Crystal & Functional & Density [g/cm³] & Energy above competing phases [meV/atom] & Cohesive energy [eV/atom] & observed \\
\hline
zinc-blende MgSe & r2SCAN & 3.27 & 5 & 3.59 & MgSe (phase not stated): density 4.21 g/cm³, cohesive energy 3.43 eV per atom (heats of formation) \\